alpha-GeTe (R3m), +2% biaxial strain in the (0001) plane; GW (G0W0 from PBE); calculated E_g^dir 0.505 eV
rhombohedral MgHfO3 (R3c, no. 161); HSE06; calculated E_g^dir 6.942 eV
rhombohedral ordered ZnS0.5Se0.5 (R3m, no. 160); GLLB-SC; calculated E_g^dir 2.690 eV
monoclinic ordered Sn0.75Ge0.25O (Cm, no. 8), uniaxial strain ε = +1% along [001]; PBE; calculated E_g^dir 1.609 eV
vacancy-ordered double perovskite Rb2HfCl6 (Fm-3m); HSE06; calculated E_g^dir 5.066 eV
tetragonal RbAgO (I4/mmm, no. 139), ε_biax = -0.5% in the (001) plane; r²SCAN; calculated E_g^dir 1.877 eV
half-Heusler TiNiSi; GW (G0W0 from PBE); calculated E_g^dir 2.047 eV
orthorhombic Cu3TaSe2Te2 (Cmm2, no. 35); PBE+SOC; calculated E_g^dir 1.601 eV
rhombohedral Cd4ZnSe4Te (R3m, no. 160), uniaxial strain ε = +1% along [0001]; HSEsol; calculated E_g^dir 0.562 eV
Ta3VO10 (Pm); PBE; calculated E_g^dir 1.574 eV
monoclinic HfSi3O8 (P2, no. 3), ε_biax = +0.75% in the (001) plane; HSE06@PBE; calculated E_g^dir 6.625 eV
trigonal TiSi3C4 (P3m1, no. 156); GFN1-xTB (tight binding); calculated E_g^dir 0.840 eV